At the HSE06 level, Pb2BiTaO6 (space group Pmm2) shows a calculated energy band gap of 2.35 eV.
At the LAK level, trigonal PbMoF₆ (space group P312) (remark: doubtful: it includes the strain energy of another functional's geometry) shows a ΔEf of -2.83 eV atom⁻¹.
According to PBEsol, cubic SmCuO₃ (space group Pm3̄m) has a V/N of 10.7 Å^3/atom.
At the TM level, CaNi2Ga (space group P63/mmc) (remark: doubtful: it includes the strain energy of another functional's geometry) shows a ΔEf of -0.31 eV atom⁻¹.